RPBE//rev-vdW-DF2 predicts that atomic Cl adlayer on Si-terminated Mo5Si3(110) (supercell area of 1.01 nm²) (remark: not checked against measurements) has an integral formation energy per adsorbate at 9.0 nm⁻², referred to gaseous Cl2 of -1.43 eV and an integral formation energy per adsorbate at 9.9 nm⁻², referred to gaseous Cl2 of -1.23 eV.